Within DFT-r2SCAN, an In atom (with a share of the trapped electrons; neighbours O at 2.06, 2.14, 2.26 and 2.35 Å; nearest metal Ga at 2.60 Å; 3.8 Å from the defect) at interstitial H (charge -1; as a hydroxyl; nearest metals Zn at 2.3 Å, Zn at 2.4 Å, Zn at 2.6 Å, Ga at 2.8 Å and Ga at 3.5 Å) in In-Ga-Zn oxide (amorphous, 1:2:1 metal atomic ratio) (remark: such values missed their lab check, which had only other elements; a learned potential made the glass; metals trap two of the electrons, and in HSE06 such forms are almost never as stable as charge +1; includes a lasting rearrangement of the glass) is found to have a quadrupole coupling C_Q of ¹¹⁵In of -364 MHz and a field-gradient asymmetry η of 0.61.